RuPS (space group P21/c) by DFT-r2SCAN => wavenumber shift per unit pressure of the highest-lying mode 3.6 cm-1/GPa, mode Grüneisen parameter γ of the highest optical phonon 1.37, minimum of −∂ln ω$_i$/∂ln V over modes with ω$_i$ ≥ 50 cm-1 0.63, bulk modulus of elasticity 184 GPa
AlS$_5$Sr$_2$Y (space group Cmc2$_1$, #36) by DFT-r2SCAN => heat capacity per unit mass at constant volume and 298 K 0.452 J/(g K)
B$_4$Fe (space group Pnnm, #58) by DFT-r2SCAN => maximum phonon frequency 949 cm-1, average phonon wavenumber 549 cm-1, Debye characteristic temperature from the first moment of the phonon spectrum 1053 K, largest phonon band gap 136 cm-1, phonon zero-point energy E$_{ZP}$ 102.0 meV/atom, heat capacity per unit mass at constant volume and 298 K 0.733 J/(g K)
BaF$_7$Nb (space group P2$_1$/m, #11) by DFT-r2SCAN (remark: without LO-TO splitting) => ω$_{max}$(Γ) 637 cm-1
hexagonal Rb$_3$Sb by r2SCAN with spin–orbit coupling (remark: The undoped crystal's own electrons and holes change the coefficient by 10 μV/K or more up to 10¹⁹ per cm³ at 600 K and up to 10²⁰ at 900 K, and the second set's often at heavier doping and lower temperature too. Those values, of which some even have their sign reversed, hang on the gap, and on giving electrons and holes the same relaxation time. r2SCAN usually makes a gap too narrow. HSE06 gives these bands a gap of 0.59 eV) => undoped Seebeck coefficient α at 300 K (scattering rate ∝ DOS) -640 μV/K, undoped Seebeck coefficient α at 600 K (scattering rate ∝ DOS) -274 μV/K, undoped Seebeck coefficient α at 900 K (scattering rate ∝ DOS) -171 μV/K
Ca$_4$O$_{11}$Ti$_4$ (space group Pm, #6) by r2SCAN+U => net magnetic moment μ 0.00 μ_B/atom
danburite (B$_2$CaO$_8$Si$_2$), 300 K by DFT-r2SCAN => median MFP of heat-carrying phonons 37 nm, median group velocity of heat-carrying phonons 4.2 km s⁻¹, median phonon scattering time for heat-carrying modes 8.6 ps
As$_2$Ba$_2$Zn (space group Ibam, #72), hole-type charge carriers by HSE06 with spin–orbit coupling => maximum PF/τ at 300 K 26 ×10¹⁰ W/(m K² s), maximum PF/τ at 600 K 48 ×10¹⁰ W/(m K² s), maximum PF/τ at 900 K 62 ×10¹⁰ W/(m K² s)
Cu$_2$O$_8$Ti$_3$ (space group C2/m, #12) by DFT-r2SCAN => wavenumber shift per unit pressure of the highest-lying mode 3.7 cm-1/GPa, mode Grüneisen parameter γ of the highest optical phonon 0.69, minimum of −∂ln ω$_i$/∂ln V over modes with ω$_i$ ≥ 50 cm-1 -0.22, bulk modulus of elasticity 130 GPa
fluorite-type Ga$_2$Pt (space group Fm$\bar{3}$m, #225) by PBEsol with spin–orbit coupling => electron-phonon coupling parameter λ$_{ep}$ 0.65, share of the total EPC constant due to the three lowest-frequency phonon branches 68 %, SC transition temperature (Tc) 1.9 K, T$_c$ (anisotropic) 1.9 K, Tc (McMillan) 2.2 K, T$_c$^AD 2.3 K [lab value: superconducting temperature 1.8 K (CaF2 type)]
maricite NaNiPO4 (space group Pnma) by r2SCAN+U (remark: has imaginary modes) => largest imaginary phonon frequency -49 cm-1, maximum phonon frequency 1157 cm-1, ω$_{LO}$,max at Γ 1157 cm-1
Bi$_2$F$_{12}$Zn (space group P$\bar{1}$, #2) by r2SCAN+rVV10 and r2SCAN => Fröhlich coupling constant α for electrons 3.89, conduction-band polaron binding energy 150 meV, electron effective mass including polaronic renormalisation 1.9 m_e, ⟨ħω_LO⟩ 37 meV